[r²SCAN+rVV10 shifted to the HSE06 gap] C20H30N4O10 (P-1): principal refractive index at 589 nm (axis close to the bc-plane normal) = 1.54, principal refractive index at 589 nm (axis inclined 12° to c) = 1.70, n (λ = 589 nm, E at 18° to b) = 1.82
[r²SCAN] Ni9SnSb2 (P4/mmm): D(EF) with spin-orbit interaction = 0.65 per eV per atom
[r²SCAN] MgCu4Zn2 intermetallic (I4/mmm): bulk modulus B = 113 GPa
[r²SCAN with spin–orbit coupling] barium titanium nitride (Ba5Ti2N6) (P-1): valence-band spin splitting Δv = 0.00 meV, valence-band linear Rashba/Dresselhaus spin-splitting coefficient = 0.00 eV Å, conduction band spin-splitting energy = 0.00 meV, spin-splitting coefficient α for conduction electrons = 0.00 eV Å